At the HSE06 level, Sb2Se3 (antimony selenide) [R-3c] shows a calculated band gap of 0.62 eV. Experiment gives Sb2Se3 (orthorhombic, Pnma) a band gap of 1.2 eV (0 K, approximate). According to r2SCAN, La3Ni2N6 [I4/mmm] has an average volume per atom of 13.3 A^3/atom. According to PET-OMAD-S (machine-learned potential), Pb3Si6C [Imm2] has a softest optical mode frequency at q = 0 (negative if unstable) of 28.03 cm^-1. At the vdW-DF level, Mn3IrRhSe8 (manganese iridium rhodium selenide) [Cm] (at 1 GPa) (remark: not the ground state) shows a net spin moment of 0.84 μ_B/atom. At the HSE06 level, Cu4Ni2SiGeO10 [Cm] (+1.5% uniaxial strain along [001]) shows a calculated band gap of 2.95 eV. According to HSE06, the Ti-Mn-Pd compound TiMnPd6 [P4/mmm] has a calculated band gap of 0.00 eV. According to HSE06, Cu2Ge2PBi3 [C2] (on the lattice of Cu2Sn2PBi3) has a DOS near E_F (about ±0.2 eV) of 0.139 states/eV per atom. According to PBEsol+DMFT, rhombohedral perovskite LaCuO3 (-1% uniaxial strain along [0001]) has a largest long-lived d-shell local moment in the paramagnetic state of 0.109 Bohr magnetons, a largest instantaneous d-shell magnetic moment of 0.941 Bohr magnetons and a ratio of the quasiparticle effective mass to the band mass of 1.318. At the HSE12s level, KCr2F7 [Cmmm] (remark: not the ground state) shows a net spin moment of 0.60 μ_B/atom. According to AM05, the La-Rh-Fe-Bi compound La2Rh4FeBi3 [P-4m2] (remark: not the ground state) has a net spin moment of 0.30 μ_B/atom. According to r2SCAN, Cr3GeP [Cmcm] has a DOS near E_F (about ±0.2 eV) of 0.923 states/eV per atom. At the PET-OMat-S (machine-learned potential) level, NaBaAgTiS4 [I-4] shows a softest optical mode frequency at q = 0 (negative if unstable) of 21.52 cm^-1.